DFT results

At the harmonic free energies on r2SCAN+rVV10//rev-vdW-DF2 level, an adlayer of atomic N on Si-terminated ZrSi2(021) (axes c < a < b) (0.92 nm² cell) (remark: not checked against measurements; rough, and ignores reactions; a lower bound, as no denser layer was counted) shows an equilibrium areal density of the adsorbate at 200 °C and a N₂ pressure of 10 Pa of 18.6 per nm², an equilibrium areal density of the adsorbate at 300 °C and a N₂ pressure of 10 Pa of 18.6 per nm² and an equilibrium areal density of the adsorbate at 400 °C and a N₂ pressure of 10 Pa of 18.6 per nm².
At the HSE level, the nitrogen-on-oxygen substitutional defect in Ga₂O₃ (amorphous) (O site, d(Ga–O) = 1.86, 1.86, 1.91 Å in the defect-free cell) (remark: a learned potential made the glass; not checked against measurements, and a related check on crystals missed; a single hole may be bound too weakly; one site in one model; includes a lasting rearrangement of the glass) shows an effective correlation energy U_eff of -1.29 eV.
At the transition-state theory on r2SCAN+rVV10 level, H2 adsorbed on AlN(0001), with NH2 on three in four of the top Al atoms and NH3 on the rest, carrying the product of N-H* + MoCl5 → N-MoCl4* + HCl (1.00 nm² cell, gas at 10 Pa) (remark: not checked against measurements; the polar slab has an unscreened field; the precursor's own reaction is doubtful) shows a log10 θ_mol,eq (fractional, non-reactive) at 250 °C of -7.7.
According to a collision-limit estimate on ωB97M(2)//PBE0-D3(BJ), the gas-phase reaction IrCp(CO)(NMe3) → IrCp(CO) + NMe3 (remark: not checked against measurements; a ground state's spin is unsure) has a maximum possible log10 k∞ at 200 °C, k∞ in s⁻¹ of -1.1, a maximum possible log10 k∞ at 300 °C, k∞ in s⁻¹ of 2.5 and a maximum possible log10 k∞ at 400 °C, k∞ in s⁻¹ of 5.0.
According to r2SCAN+rVV10, the reaction Sn (adatom) + Si (top layer) → Sn (top layer) + Si (adatom) (incorporation of an adatom) on unpassivated, adsorbate-free Si(001) surface, 2×1 (A = 2.36 nm² per surface cell) has a mean bond length ⟨d(Sn–host)⟩ in the adatom configuration of 2.71 Å and a mean Sn-host bond distance (Sn in the surface layer) of 2.69 Å.
According to RPBE//r2SCAN+rVV10, the etch step *ReF5 + *F → ReF6(g) (the Re is an adatom, and takes F from the terrace) on Re(0001) + 1.0 F nm⁻² (terrace) (surface area of 1.05 nm² per cell) (remark: not checked against measurements) has a reaction energy to the adsorbed products, before desorption of 1.12 eV.
According to ωB97M-V//ωB97X-D3(BJ), the gas-phase dissociative electron attachment e⁻ + CH2Cl → CH2⁻ + Cl (remark: not checked against measurements) has a thermochemical threshold at 0 K of 3.45 eV.
According to DLPNO-CCSD(T)/CBS//B3LYP-D4 plus ωB97M-V/SMD solvation, Si–N bond cleavage by aqueous HF₂⁻ in the silicon nitride cluster model Si(NH₂)₂F-NHSiH₃ (1 further explicit water, etchant at 1 mol/L, associative path) (remark: this method missed its lab check; the change with temperature is unreliable; probably overstates the barrier, as another protonated group would leave first; with so few waters the separated reactants lie too high, so the etchant seems too reactive; ωB97M-V's Si-N barriers are far below those from measured etch rates) has a log₁₀(k_TST/s⁻¹) per bond (80 °C, [etchant] = 1 M) of 4.7.
According to scalar-relativistic LDA, an isolated pair of neutral C and Bi atoms (lowest electronic state found, head-on collision, by centre-of-mass energy) (remark: not checked against measurements; lacks spin-orbit coupling, which matters here) has a minimum interatomic separation R_min in a collision at 1 eV of 1.503 Å, a minimum interatomic separation R_min in a collision at 3 eV of 1.452 Å, a minimum interatomic separation R_min in a collision at 10 eV of 1.333 Å, a minimum interatomic separation R_min in a collision at 30 eV of 1.155 Å and a minimum interatomic separation R_min in a collision at 100 eV of 0.907 Å.
At the RPBE level, O in the symmetric tilt Σ3(112)/[11̄0] GB of fcc Cu (one solute per 0.63 nm² of boundary area) (remark: only its sign in r2SCAN was checked against measurements) shows an effect of solute on work of separation, per solute atom, Rice-Wang (positive = cohesion-enhancing, negative = embrittling), ground-state solute site on either fracture surface of -1.31 eV.
At the r²SCAN level, an O interstitial defect in AlSc [#221] (lowest-energy site, O coordinated by 2 Al and 4 Sc) shows a minimum O-Al distance of 1.90 Å, a minimum O-Sc distance of 2.30 Å and a distance between the O atom and the closest Al site of the perfect lattice of 1.69 Å.
According to HSE06 on r2SCAN geometries, InAs (F-43m) with Ge on 6.25% of the As sites (1.1×10²¹ cm⁻³) (periodic array of neutral dopants, at the undoped r2SCAN+rVV10 lattice, no spin-orbit coupling) (remark: this method missed its lab check) has an absorption-edge blueshift of 0.498 eV, an optical effective mass of the valence-band holes of 0.455 m0 and an unscreened Drude plasma energy of 1.84 eV.
According to r2SCAN + Boltzmann transport with a constant mean free path, Ge₂Pt₃ [#63] (r2SCAN cell and atomic positions, with b > c > a) (remark: not checked against measurements) has an orbital magnetoresistance with the field perpendicular to the current (three-axis average, field × mean free path = 100 T nm) of 1.6 %, an orbital magnetoresistance with the field perpendicular to the current (three-axis average, field × mean free path = 1000 T nm) of 40 %, a longitudinal orbital MR (three-axis average, field × mean free path = 100 T nm) of 1.1 % and a longitudinal orbital MR (three-axis average, field × mean free path = 1000 T nm) of 23 %.
At the LDA level, B-substituted wurtzite Al₀.₆₇Sc₀.₃₃N (8.33% cation-site substitution) ((0001) film, ε_xx = ε_yy = -2%, single SQS cell (Al₂₈Sc₁₆B₄N₄₈)) (remark: not checked against measurements) shows an a-axis lattice parameter of 3.165 Å and a cell length c of 4.971 Å.
According to LAK, Te₃Y [#63] (r2SCAN cell and atomic positions, with b > c > a) (remark: without dispersion, so weakly bound layers or chains may lie too far apart) has a specific Sharvin conductance, (111) plane of 0.400 ×10¹⁵ S/m².
At the r2SCAN-D4//ωB97X-D3(BJ) level, the gas-phase abstraction SiHCl3 + CF3 → SiCl3 + CHF3 (remark: the same calculation in ωB97M-V missed its lab check on activation energies) shows a 298 K activation enthalpy for the doublet channel measured from the separated-reactant asymptote of 5.7 kJ mol⁻¹.
According to r2SCAN+rVV10, the removal of one surface atom as SiF4(g) on 4H-SiC(0001), with one H on each top Si atom, after replacing 6.1 H per nm² by F (surface area of 0.98 nm² per cell) (remark: not checked against measurements; an upper bound; on the hexagonally stacked one of this polytype's two terraces) has a ΔE_removal at the most favorable site found, with any ligands drawn from the surface of 9.35 eV.
According to HSE, P replacing O in monoclinic HfO₂ (charge 0, spin 1/2, on the O site with 3 Hf at a mean 2.08 Å, about C1 symmetry, nucleus: Hf with 6 O at 2.06 to 2.28 Å and 1 P at 2.45 Å, 2.45 Å from the atom with the most spin) (remark: this charge is never the stable one; the isotropic part lacks core polarization) has a ¹⁷⁷Hf principal hyperfine coupling constant (smallest in magnitude) of 67.8 MHz, a hafnium-177 hyperfine interaction tensor eigenvalue with the middle absolute value of 68.8 MHz and a principal component of A(¹⁷⁷Hf) with the largest absolute value of 90.3 MHz.
At the r²SCAN level, H interstitial near the amorphous HfO₂/amorphous SiO₂ interface (within amorphous SiO₂, 0.7 Å off interface 2, attached to 1 O in charge state q = +1, to 1 Hf in charge state q = -1) (remark: one site in one model; its depth differs with its charge; the same calculation in HSE06 missed its lab check) shows a Fermi level above the amorphous HfO₂ VBM at which charge states +1 and -1 have equal formation energy of 2.93 eV.
According to ωB97M-V//ωB97X-D3(BJ), an intermediate minimum on the potential energy surface for the gas-phase ligand exchange ZrF₄ + AlH(CH₃)₂ → ZrHF₃ + Al(CH₃)₂F (singlet state, after bond formation but before bond cleavage) (remark: not checked against measurements) has a H(298 K) − ΣH(free reactants, 298 K) of -115.2 kJ mol⁻¹.
At the GGA-PBEsol level, a 2-atom Mo cluster adsorbed on H-passivated Si(100)-2×1, one H bonded to every dimer atom (lowest-energy isomer located, incl. any surface reaction) (remark: the same calculation in r2SCAN+rVV10 missed its lab check; an atom lies within the surface; it reacts with the surface, and a lower structure may well be missing) shows an E_b/n relative to isolated adatoms (positive = attractive) of 0.43 eV.
At the ωB97X-D3(BJ) level, the formation of RuHI(CO)₄ from Ru(CO)₄ and HI by gas-phase oxidative addition shows an I–H distance in the product (broken bond) of 3.05 Å, a residual I···H Mayer bond order in the product after cleavage of that bond of 0.00, a r(Ru–I) for the bond formed in the product of 2.69 Å, a Mayer's bond order for the new ruthenium-iodine bond in the reaction product of 0.81, a r(Ru–H) for the bond formed in the product of 1.61 Å and a Mayer's bond order for the new ruthenium-hydrogen bond in the reaction product of 0.84.
According to ωB97M-V//ωB97X-D3(BJ), the gas-phase dissociative electron attachment e⁻ + SiH2(SMe) → SiH2 + SMe⁻ (remark: not checked against measurements) has a thermochemical threshold at 0 K of 0.81 eV.
At the B2GP-PLYP-D3(BJ)//ωB97X-D3(BJ) level, the gas-phase dissociation LaMe2(OH) → LaMe(OH) + CH3 (remark: not checked against measurements) shows a BDE(0 K) of 2.53 eV.